| Crystal | Case | Method | Remark | Result |
|---|---|---|---|---|
| aminated (001) facet of monoclinic HfO$_{2}$ with bridge sites occupied by NH$_{2}$ at 3.8 groups/nm² and OH at 3.8 groups/nm² | reaction Ru(tmm)(CO)3 → Ru(tmm)(CO)2* + CO (Ru(tmm)(CO)3 = tricarbonyl(trimethylenemethane)ruthenium), in-plane cell area 1.06 nm² | ωB97M-V//r²SCAN+rVV10 | r2SCAN+rVV10 missed its lab check on barriers; a lower path may exist; the slab has a lower form | transition-state level, with the zero of energy at the separated reactants 0.77 eV |
| clean (0001) surface of ruthenium | reaction C7H5O* + H2 → benzaldehyde + H* at a full inhibitor layer of benzaldehyde (bound by benzaldehyde → C7H5O* + ½ H2; 2.5 per nm²), in-plane cell area 1.57 nm² | rev-vdW-DF2//r²SCAN+rVV10 | r2SCAN+rVV10 missed its lab check on layers' densities and losses | transition-state level, with the zero of energy at the separated reactants 0.04 eV; largest step barrier relative to a minimum on the path 0.18 eV; reaction energy with the products still adsorbed, referenced to the separated reactants -0.70 eV; reaction energy between isolated reactants and isolated products 2.18 eV; reaction energy for desorption of the gaseous product 2.88 eV |
| H-terminated Si(100)-(2×1), one H per surface dimer atom | reaction SnCl4 → SnCl3* + Cl*, in-plane cell area 1.18 nm² | r²SCAN+rVV10 | this method missed its lab check on barriers; an approximate top, which may be no true saddle | activation barrier from the adsorbed state 1.36 eV; transition-state level, with the zero of energy at the separated reactants 0.98 eV |
| clean (111) surface of copper | reaction [C4H7O2]* + HfCp(NMe2)3 → NMe2* + [C4H7O2]Hf(C5H5)(NMe2)2* (HfCp(NMe2)3 = (cyclopentadienyl)tris(dimethylamido)hafnium) at a full inhibitor layer of butanoic acid (bound by nPrCOOH → C4H7O2* + ½ H2; 6.1 per nm²), less one molecule per cell,, at a gas pressure of 10 Pa, in a 1.48 nm² simulation cell | transition-state theory on rev-vdW-DF2//r²SCAN+rVV10 | not checked against measurements; a structure isn't fully relaxed; a surface atom is drawn up, over an unknown barrier; from a constrained structure, not a true saddle; with estimated vibrations | decadic logarithm of the rate coefficient in s⁻¹ for reaction out of the adsorbed state at 250 °C -24.7 |
| a-SiO$_{2}$ with an OH site density of 4.1 sites/nm² | (cyclopentadienyl)tris(dimethylamido)hafnium adsorbed on a full inhibitor layer of (dimethylamino)dimethyl(octyl)silane (bound by SiMe2(nOct)(NMe2) + H* → SiC10H23* + C2H7N; 2.8 per nm²), less one molecule per cell,, in-plane cell area 1.45 nm² | transition-state theory on rev-vdW-DF2//r²SCAN+rVV10 | not checked against measurements; a better pose may have been missed; one patch of a glass that a learned potential made; the reference layer relaxed to a lower form; the slab has a lower form; with estimated vibrations | Arrhenius parameter E$_{a}$ of molecular desorption at 250 °C 0.66 eV; log10 of the molecular desorption rate constant in s⁻¹ at 150 °C 11.2; log10 of the molecular desorption rate constant in s⁻¹ at 250 °C 12.7 |
| clean (110) surface of tungsten | reaction MoO2Cl2 → MoOCl2* + O* at a full inhibitor layer of ethanol (bound by EtOH → C2H5O* + ½ H2; 6.7 per nm²), less one molecule per cell,, in-plane cell area 1.48 nm² | r²SCAN+rVV10 | not checked against measurements; the reference layer relaxed to a lower form; the top may be a constrained point on the way into the layer; the top of the way in, as none of the reaction's own was located | transition-state level, with the zero of energy at the separated reactants -0.99 eV; TS energy on the inhibited surface relative to that on the uninhibited surface, each at its best site 4.04 eV |
| TiN (100), bare | reaction [C5H4N]* + Mo(CO)6 → [C5H4N]Mo(CO)5* + CO at a full inhibitor layer of pyridine (bound by pyridine → C5H4N* + ½ H2; 4.5 per nm²), less one molecule per cell,, in-plane cell area 1.78 nm² | rev-vdW-DF2//r²SCAN+rVV10 | not checked against measurements; from a constrained structure, not a true saddle; its electronic state is in doubt | activation barrier from the adsorbed state 4.29 eV |
| OH-terminated hexagonal La$_{2}$O$_{3}$(0001) at a coverage of 10.0 OH nm⁻² | reaction [C6H6N]* + Ru(EtCp)2 → EtCp* + [C6H6N]Ru(EtCp) (Ru(EtCp)2 = bis(ethylcyclopentadienyl)ruthenium) at a full inhibitor layer of aniline (bound by aniline + OH* → C6H6N* + H2O; 3.3 per nm²), less one molecule per cell,, at a gas pressure of 10 Pa, in a 1.20 nm² simulation cell | transition-state theory on HSE06-D3(BJ)//r²SCAN+rVV10 | not checked against measurements; from a constrained structure, not a true saddle; the constraint may raise the top; the slab has a lower form; the surface has many forms, and lower ones may exist; the true top may be higher; with estimated vibrations | decadic logarithm of the rate coefficient in s⁻¹ for reaction out of the adsorbed state at 250 °C -29.5 |
| amorphous MoO$_{3}$ with 4.1 OH/nm² (model of the native oxide on Mo) | reaction [C2H5O]* + MoO2Cl2 → Cl* + [C2H5O]MoO2Cl at a full inhibitor layer of ethanol (bound by EtOH + OH* → C2H5O* + H2O; 3.4 per nm²), in-plane cell area 1.46 nm² | optB88-vdW//r²SCAN+rVV10 | not checked against measurements; a structure isn't fully relaxed; from a constrained structure, not a true saddle; one patch of a glass that a learned potential made | transition-state level, with the zero of energy at the separated reactants -0.47 eV; activation barrier from the adsorbed state 0.39 eV |
| (0001)-oriented β-Si$_{3}$N$_{4}$ surface functionalized with chlorine at 6.0 atoms/nm² and NH at 6.0 groups/nm² | reaction HfCl4 → HfCl4 (which only trades Cl with the surface, and is left with no bond to it), in-plane cell area 1.50 nm² | optB88-vdW//r²SCAN+rVV10 | not checked against measurements; a product has no bond to the surface, and might desorb | reaction energy with the products still adsorbed, referenced to the separated reactants -0.42 eV |